Computed values

Calculations on the (112̄) face of La₅W₂O₁₂ [C2/m, #12] with r2SCAN+U+rVV10 yield an ionisation energy of 3.47 eV.
Calculations on the (110) face of Hg₃Zn₃Se₄S₂ [I4̄2d, #122] with DFT-r2SCAN yield an ionisation energy of 5.81 eV.
Calculations on the (110) face of HfTaN₃ [Pnma, #62] with DFT-r2SCAN yield an ionisation energy of 6.05 eV.
Calculations on the (112̄0) face of LiAuSc₆I₁₂ [R3̄, #148] with r2SCAN+rVV10 yield an ionisation energy of 4.60 eV.
Calculations on the (101̄0) face of BaTcO₃ [P6₃/mmc, #194] with DFT-r2SCAN yield an ionisation energy of 3.07 eV.
Calculations on the (001) face of CrICl [Pmmn, #59] with r2SCAN+rVV10 yield an ionisation energy of 5.57 eV.
Calculations on the (100) face of Ag₄Mg₁₄InSbTe₂₀ [I4̄, #82] with r2SCAN+rVV10 yield an ionisation energy of 5.34 eV.
With r2SCAN+rVV10, we obtain for the (0001) face of LiAlC [R3̄m, #166] an ionisation energy of 2.64 eV.
With DFT-r2SCAN, we obtain for the (11-1) surface of AgPt2Se4 [P2/m] an ionisation energy of 5.37 eV.
Calculations on the (010) face of Ga₂SiO₅ [Pnnm, #58] with DFT-r2SCAN yield an ionisation energy of 7.58 eV.
With r2SCAN+U+rVV10, we obtain for the (0001) face of TlCu₅O₃ [P3̄m1, #164] an ionisation energy of 4.87 eV.
Calculations on the (100) face of Zn₆PtO₈ [C2/m, #12] with DFT-r2SCAN yield an ionisation energy of 6.00 eV.
With r2SCAN+rVV10, we obtain for the (100) face of BaHgS₂ [Pa3̄, #205] an ionisation energy of 5.68 eV.
Calculations on the (110) face of Zn₂SnSiN₄ [Pna2₁, #33] with r2SCAN+rVV10 yield an ionisation energy of 5.62 eV.
Calculations on the (110) surface of Ca2LaMoO5N [Cmc21] with DFT-r2SCAN yield an ionisation energy of 5.56 eV.
With DFT-r2SCAN, we obtain for the (100) face of KBaB₆Se [C222₁, #20] an ionisation energy of 1.38 eV.
With DFT-r2SCAN, we obtain for the (001) surface of Sr11P6O2 [P-4m2] an ionisation energy of 2.99 eV.
With r2SCAN+rVV10, we obtain for the (110) face of Al₂SbAs [Pmc2₁, #26] an ionisation energy of 5.33 eV.
Calculations on the (001) face of ZnAlReO₃N [P4̄m2, #115] with DFT-r2SCAN yield an ionisation energy of 4.12 eV.
With DFT-r2SCAN, we obtain for the (130) face of Ba₂BiVO₆ [Cmc2₁, #36] an ionisation energy of 4.57 eV.
Calculations on the (001) surface of CsAlO(TeO3) [Pnma] with DFT-r2SCAN yield an ionisation energy of 4.63 eV.
With r2SCAN+rVV10, we obtain for the (0001) surface of Ba2PtI2 [R-3m] an ionisation energy of 7.03 eV.
With DFT-r2SCAN, we obtain for the (0001) face of BaPbSi₃O₉ [P6̄c2, #188] an ionisation energy of 5.54 eV.
Calculations on the (110) face of Sc₄RuCl₆ [Pbam, #55] with r2SCAN+rVV10 yield an ionisation energy of 4.22 eV.